Calculated properties

1. GaRbSSe3Zn2 [C2/c]: r2SCAN meta-GGA mass density 4.49 g/cm3, E_compound − E_competing phases 23 meV per atom, cohesive energy (E_coh) 3.14 eV atom⁻¹
2. AlMnTi [P4122]: r2SCAN meta-GGA mass density 4.70 g/cm3, E_compound − E_competing phases 36 meV per atom, cohesive energy (E_coh) 4.16 eV atom⁻¹, N(EF) 0.68 per eV per atom
3. Ba2Ge4Y3 [Pnma]: r2SCAN meta-GGA mass density 5.48 g/cm3, E_compound − E_competing phases 36 meV per atom, cohesive energy (E_coh) 4.40 eV atom⁻¹, N(EF) 0.26 per eV per atom
4. O6Sn2Ti [Pbcn]: r²SCAN+rVV10 mass density 6.27 g/cm3, E_compound − E_competing phases 15 meV per atom, cohesive energy (E_coh) 5.63 eV atom⁻¹
5. NaSr4SiS4 [P-42m]: r2SCAN meta-GGA mass density 3.25 g/cm3, E_compound − E_competing phases 42 meV per atom, cohesive energy (E_coh) 4.41 eV atom⁻¹
6. GeSe [Pmn21]: r²SCAN+D4 mass density 5.29 g/cm3, E_compound − E_competing phases 46 meV per atom [lab value: GeSe (Pnma): density 5.6 g/cm³]
7. BaRe6Sb4Ta16 [P4/mmm]: r²SCAN+rVV10 mass density 14.65 g/cm3, E_compound − E_competing phases 94 meV per atom, cohesive energy (E_coh) 7.54 eV atom⁻¹, N(EF) 0.40 per eV per atom
8. CoSn [P6/mmm]: r2SCAN meta-GGA mass density 8.62 g/cm3, E_compound − E_competing phases 52 meV per atom, cohesive energy (E_coh) 3.94 eV atom⁻¹, N(EF) 0.51 per eV per atom